B2Zr (P6/mmm), cleavage along the (11-20) plane, isostructural with AlB2, separated along a stepped surface, in-plane cell edges 5.49 and 7.10 Å | PBEsol on rescaled r2SCAN geometries (remark: not checked against measurements) | ideal work of separation to form two relaxed surfaces in the most favorable configuration found with r2SCAN 7.16 J/m²
cubic O3Y2, complex formed by an O self-interstitial and an O self-interstitial, charge +1, spin 1/2, about C1 symmetry, nucleus: Y with 6 O at 2.16 to 2.32 Å, 2.3 Å from the atom with the most spin | HSE | Voronoi atomic spin population ρ -0.004 electrons | local s-channel spin population (PAW-sphere projection) -0.001 electrons | l = 1 component of the spin population in the atom's PAW sphere -0.002 electrons | d contribution to the site's PAW-sphere spin magnetisation -0.005 electrons
γ-InSe (R3m) with Br on 3.12% of the Se sites (5.3×10²⁰ cm⁻³), bulk layered crystal, periodic array of neutral dopants, site beside 3 In (in its layer's upper half, along z), at the undoped r2SCAN+rVV10 lattice, site symmetry 3m, no spin-orbit coupling | LAK on r2SCAN+rVV10 geometries (remark: the same calculation in HSE06 missed its lab check; another form is close in energy, and other methods may prefer it) | calculated host band gap change from the same number of free electrons alone (jellium countercharge, no dopant atoms) 0.000 eV
adsorbed SiH2Cl on Si-terminated Mo3Si(110) carrying 7.4 pre-adsorbed Br per nm², surface cell area 1.35 nm² | RPBE//rev-vdW-DF2 (remark: the same calculation in rev-vdW-DF2 missed its lab check on clean surfaces) | E_form (ref. SiH4(g), HCl(g), H2(g)) 0.71 eV | ΔE_ads relative to the clean surface (positive = weaker adsorption) 2.06 eV
4H-CSi (P63mc), complex formed by Mg replacing Si and the F interstitial, lowest-energy configuration for each charge state | HSE (remark: not checked against measurements) | trace of the relaxation volume tensor for q = -1, EF at the VBM 16.0 Å3 | trace of the relaxation volume tensor for q = -1, EF at the CBM 15.7 Å3 | dE_f/dε_∥ ((001) biaxial strain, tension positive, charge state -1, EF = E_VBM) -292 meV/% | lowest slope of formation energy vs. tensile strain among defect orientations, uniaxial stress along [100], charge -1, Fermi level at the valence band maximum -117 meV/% | maximum strain derivative of the defect formation energy over orientations, uniaxial tension along [100], charge state -1, Fermi level at the VBM -115 meV/%
amorphous InGaZnO_x (In/Ga/Zn molar ratio 1/1/4), Zn atom (neighbours O at 1.89, 1.90 and 1.91 Å; nearest metal Ga at 3.16 Å; 2.19 Å from the defect) at an O vacancy (charge +2; the missing O was bonded to 2 In and 2 Zn; nearest metals Zn at 2.2 Å, Zn at 2.2 Å, Ga at 2.7 Å, In at 2.8 Å and In at 2.9 Å) | LAK on r2SCAN geometries (remark: such values missed their lab check; a learned potential made the glass) | QCC C_Q for Zn-67 52.6 MHz | quadrupole asymmetry parameter η 0.25
sapphire (Al2O3), complex formed by C replacing Al and C replacing Al, charge +3, spin 1/2, about C1 symmetry, nucleus: O with 3 Al at 1.80 to 1.84 Å, 2.63 Å from the atom with the most spin | HSE | ¹⁷O Fermi contact term -6.48 MHz | axial component of the ¹⁷O hyperfine tensor, (A∥ − A_iso)/2 -5.04 MHz | electric quadrupole interaction constant eQV_zz/h of O-17 3.83 MHz | η 0.31 | Voronoi atomic spin population ρ 0.027 electrons | local s-channel spin population (PAW-sphere projection) 0.001 electrons
outward diffusion of O at the Co/Si-terminated CoSi(100) surface, the most weakly bound atom of an adsorbed layer of 10.3 O atoms/nm² (8 per cell), with the others left on the surface, from its most stable site 2.15 to 4.3 Å deep to that up to 2.15 Å deep | rev-vdW-DF2 (remark: not checked against measurements; not the effective barrier, as the route passes a lower minimum that would trap the atom) | energy of the saddle point relative to the starting site, without zero-point energy 0.83 eV
OZn, Pd replacing Zn, charge +2, spin 1, about C3v symmetry, nucleus: Zn with 4 O at 1.94 to 2.01 Å, 3.37 Å from the atom with the most spin, mean of 6 alike | HSE (remark: the isotropic part lacks core polarization) | ⁶⁷Zn principal hyperfine coupling constant (smallest in magnitude) -2.08 MHz | ⁶⁷Zn principal hyperfine coupling constant (intermediate in magnitude) -3.61 MHz | largest-magnitude principal value of the ⁶⁷Zn hyperfine tensor -4.83 MHz
Ir(Me-amd)(CO)2 adsorbed on Ir(111) precovered with 5.6 NH per nm², 1.61 nm² cell, Me-amd: N,N'-dimethylacetamidinate | rev-vdW-DF2 (remark: the layer has a lower arrangement that the search missed; the search may have missed a lower arrangement of the layer) | q_Bader(ads) -0.46 e | change in surface work function after adsorption 0.04 eV | wavenumber of the stiffest harmonic adsorbate mode 3042 cm-1
Si0.5Ge0.5(100)-2×1 with one H saturating the dangling bond of each dimer atom, etch step (*Ge)(*Si)(*SiH)GeH + HF(g) → (*Ge)(*Si)GeHF + *SiH2 (HF breaking the Ge-Si dimer bond), Ge bound before reaction to one H (1.54 Å), two Si (2.40 and 2.46 Å) and another Ge (2.44 Å), of which the 2.46 Å bond breaks, 1.22 nm² in-plane cell | RPBE//r2SCAN+rVV10 (remark: not checked against measurements; one random arrangement of the alloy) | energy change on adsorption of the intact reactant (negative if bound) 0.03 eV | E_rxn (product minus isolated reactants) -0.12 eV
Au (Fm-3m), free-standing 2.05 nm diameter [110] nanowire, 55 atoms per repeat, 300 K, current along the wire | PBEsol on rescaled r2SCAN geometries (remark: not checked against measurements) | ballistic conductance at E − EF = -0.2 eV 36.8 G₀ | ballistic conductance at E − EF = -0.1 eV 36.4 G₀ | ballistic conductance at E − EF = +0.1 eV 36.7 G₀ | ballistic conductance at E − EF = +0.2 eV 36.3 G₀
α-cristobalite SiO2(101) with 4.9 single silanols per nm², reaction O-SiCl3* + H2O + pyridine → O-SiCl2(OH)* + pyridine·HCl (co-reactant's ligand exchange; following O-H* + SiCl4 → O-SiCl3* + HCl; the grafted Si is bonded to one O of the surface), 1.63 nm² cell | r2SCAN+rVV10 (remark: the saddle covers only a later part of the step) | calculated energy gap of the thin slab including surface states at the reaction's saddle point 3.52 eV
hydroxylated monoclinic ZrO2(001) surface (7.5 bridging OH/nm²), surface Zr atom (bonded to 7 O, and to N of the adsorbate; 1.4 Å below the adsorbate-free surface's top heavy atom) beside the adsorbed product of the step O-H* + Ta(NMe2)5 → O-Ta(NMe2)4* + HNMe2, θ = 0.93 nm⁻² | HSE06 ΔSCF on r2SCAN+rVV10 geometries (remark: its lab check passed, but had no case like this; its calibration, in a metal, may not carry over; the product may have lower forms; less sure for a transition metal in a compound) | Zr 3d5/2 core ionization energy (relative to the vacuum level of the surface with no adsorbate, calibrated using one experimental peak) 186.70 eV
InN (10-10) surface, otherwise clean, reaction OH* → O* + H* (decomposition of an adsorbed fragment; the group's H moves to a surface N atom that is three or more bonds from its site, and its O atom bonds to a surface In atom that is two bonds from its site) at two bonded surface atoms (In-OH and N-H), 1.61 nm² surface cell | r2SCAN+rVV10 | d(H–N) at the TS (bond formed) 1.14 Å | d(O–In) at the TS (bond formed) 3.69 Å | transition-state interatomic distance of the O–H bond broken in the reaction 1.44 Å | lower bound on the magnitude of the imaginary frequency at the transition state 565 cm-1
isolated TiO2(101) slab of 6 cation layers cleaved from bulk anatase (I41/amd), bare 2×1 supercell of 39 Å² with 1 Hf substituting for Ti, dopants in the surface cation layer | one-shot HSE06 on r2SCAN+rVV10 orbitals and geometries (remark: the same calculation in r2SCAN+rVV10 missed its lab check) | segregation energy from the film's middle (negative if favorable) -0.082 eV per Hf
CHf (Fm-3m), interstitial Li diffusion | optB86b-vdW on r2SCAN geometries (remark: not checked against measurements) | migration barrier in all three dimensions 1.58 eV | solution energy at the highest saddle point, relative to bulk Li 5.18 eV
Mo(110)/double-layer graphene coincidence interface containing Mn, 1.12 nm² per solute atom, 16:22 coincidence of surface unit cells, 6.2° in-plane rotation, strain in graphene of -0.1% and -2.6% | r2SCAN+rVV10 (remark: the same calculation in r2SCAN missed its lab check; an idealized interface, with no sites tried inside the graphene) | change in ideal cleavage energy per impurity atom with the impurity staying on graphene (Rice–Wang, negative if weakening) 3.40 eV | solute-induced change in the work of separation per unit area (solute on the graphene fracture surface) 0.49 J/m²
reactant complex of the gas-phase protolysis Ru(EtCp)(dmpd) + HCOOH → Ru(HCOO)(dmpd) + EtCpH, singlet; EtCpH: 1-ethylcyclopentadiene, dmpd: 2,4-dimethylpentadienyl | ωB97X-D3(BJ) | S − ΣS(free reactants) at 298 K, 1 bar -162.7 J/(mol K) | total Hirshfeld charge of the reactant 1 fragment 0.07 e
amorphous InGaZnO_x (In/Ga/Zn molar ratio 1/3/6), O atom (bonded to 2 Ga and 1 Zn; 3.03 Å from the defect) at an O vacancy (charge 0; the missing O was bonded to 2 Ga and 2 Zn; nearest metals Ga at 1.5 Å, Zn at 1.6 Å, Zn at 2.3 Å, Ga at 2.7 Å and Ga at 3.5 Å) | r²SCAN (remark: not checked against measurements; a learned potential made the glass; with the core hole its sign may differ) | initial-state O 1s binding energy relative to the average for oxygen in the defect-free film 0.08 eV | O 1s binding energy shift in the initial-state approximation, relative to the same atom without the defect -0.35 eV
wurtzite GaN (P63mc), Cd on Ga's site next to Mg on Ga's site, charge 0, spin 1, about Cs symmetry, nucleus: Ga with 4 N at 1.92 to 1.94 Å, 1.92 Å from the atom with the most spin, mean of 2 alike | HSE (remark: the isotropic part lacks core polarization) | principal value of A(⁶⁹Ga) closest to zero -49.2 MHz | intermediate-magnitude principal value of the ⁶⁹Ga hyperfine tensor -49.9 MHz | principal value of A(⁶⁹Ga) with the greatest magnitude -51.3 MHz
Zn-doped Σ9 (221)[1-10] symmetric tilt grain boundary in fcc Rh, on Rh sites, solute coverage 4.62 atoms/nm² | LAK + Landauer transport (remark: the same calculation in r2SCAN missed its lab check on pure metals' clean boundaries; may not be converged) | impurity-induced excess boundary resistance (resistance × area) 0.18 fΩ m² | resistance-area product 0.577 fΩ m² | mean probability of electron backscattering at the interface 56.8 % | area-normalized Landauer conductance 0.9838 ×10¹⁵ S/m²
amorphous Ga-Zn oxide (Ga:Zn = 1:5), Zn atom (bonded to 4 O; 3.06 Å from the defect) at interstitial H (charge +1; as a hydroxyl; nearest metals Zn at 2.4 Å, Zn at 2.6 Å, Zn at 3.1 Å, Ga at 3.1 Å and Zn at 3.1 Å) | LAK on r2SCAN geometries (remark: such values missed their lab check; a learned potential made the glass) | QCC C_Q for Zn-67 15.9 MHz
unpassivated InAs(110) surface, etch step *InCl + HCl(g) → *InCl-Cl + H (on 1 As), where Cl is shared with In (HCl splitting its H-Cl bond; once the site has reacted with 1 HCl), 1.57 nm² surface cell | HSE06-D3(BJ)//r2SCAN+rVV10 (remark: not checked against measurements; a barrierless path may exist; the molecule first splits at other atoms) | activation energy relative to an intermediate 0.83 eV | ΔE‡ measured from the separated reactants -0.31 eV | reverse barrier from an intermediate 0.60 eV
reaction Mo(PhEt)2* → Mo(PhEt)* + PhEt* on Mo(111), PhEt: ethylbenzene | harmonic transition-state theory on rev-vdW-DF2 (remark: this method missed its lab check on barriers) | 300 °C reverse rate constant per site at unit coverages, log10(k/s⁻¹) -16.0 | log10 of the reactive uptake coefficient per gas-surface collision at T = 300 °C 0.0
CuAl2 (I4/mcm), Ti-N pair (Ti on Al's site and interstitial N), θ phase structure, 96-site supercell, 3.74 Å apart, sharing 1 host neighbour, N beside 4 Al | r²SCAN | nearest N–Al separation 1.88 Å
amorphous InGaZnO4 with 6.9 OH per nm², band of the antisymmetric deformation of CH3 bonded to C (2 modes per cell) at the reacting site before the step O-H* + O-ZnEt* → (O)2Zn* + C2H6 (earlier: ZnEt2 binds at O-H and loses Et as C2H6), 1.2 nm² cell | GGA-PBEsol (remark: not checked against measurements; one small patch, and a learned potential made the glass) | integrated IR absorption intensity per cell, polarised along the surface normal 2.3 km/mol
Pt in place of one Si atom 5.1 Å below the Si/Ti-terminated Ti5Si3(0001) surface | RPBE on rescaled rev-vdW-DF2 geometries (remark: the same calculation in rev-vdW-DF2 missed its lab check on pure metals) | substitution energy of Pt for Si relative to bulk Pt and bulk Si 0.42 eV
(01-12) CrF3 at the fivefold site, reaction Cr* + 3 F* + 2 Ga(NMe2)3(g) → Cr vacancy + CrF(NMe2)2(g) + 2 GaF(NMe2)2(g) at a top Cr atom (originally bonded to 5 F), 1.27 nm² surface cell | r2SCAN+rVV10 (remark: this method missed its lab check on which materials etch; includes a rearrangement of the surface) | overall ΔE per removed atom 5.66 eV
AlTi (P4/mmm), L10 phase, relaxed tension in the [101] direction | r²SCAN (remark: run without spin, though a magnetic state lies lower at the highest stress) | volumetric strain at a tensile strain of 1% 0.6 % | volumetric strain at a tensile strain of 2.5% 1.4 % | volumetric strain at a tensile strain of 5% 2.5 % | volumetric strain at a tensile strain of 7.5% 3.6 % | volumetric strain at a tensile strain of 10% 4.6 % | volumetric strain at a tensile strain of 12.5% 5.3 %
HCl etching of the In-O bond of the In(OH)2(H2O)-OZn(OH)(H2O)2 cluster (model of an In, Ga, Zn or Sn oxide, e.g. IGZO or ITO) in water, microsolvated by 3 additional waters, etchant at 1 mol L⁻¹ with its components already associated, alternative to the lowest-energy path found, new group first adds to the metal | ωB97M-V/SMD//B3LYP-D4 (remark: this method missed its lab check; the metal has fewer neighbors than in many solids, so may react far more easily than its film; the metal may hold too few waters; ωB97M-V's barriers on metals are below measured ones; forms with a further bridge, which can be much lower, were left out) | ΔG‡ at 25 °C (maximum rise in G from the reactants or any prior minimum) 38.0 kJ mol⁻¹
the gas-phase oxygen transfer Ir(hfac)(CO) + N2O → IrO(hfac)(CO) + N2, hfac: hexafluoroacetylacetonate | ωB97X-D3(BJ) | length of the newly formed Ir–O bond in the first product 1.77 Å | Mayer bond order (MBO) of the newly formed Ir–O bond in the first product 1.70 | Hirshfeld partial charge on the Ir atom of the first product 0.25 e